Calculated properties

At the DFT-PBE level, tetragonal FePt2Hg (P4/mmm, no. 123) shows a volume of 16.1 Å³ per atom.
According to r²SCAN+D3(BJ), the (11-20) surface of BeSiP2 (R3m) (5.4 Å film) has a work function of 5.73 eV.
According to HSE06@PBE, an isolated sheet of monoclinic ordered Sn0.5Ge0.5Se (P2_1/m, no. 11) (N = 2 layers) has a theoretical smallest direct gap of 1.514 eV.
According to AM05, a neutral Ge-on-Mg antisite (site 2 of 2) in Mg2TiGeO6 (R3) (40-atom cell, from the pure elements) (remark: doubtful: it includes the strain energy of another functional's geometry) has a defect formation energy of 4.71 eV.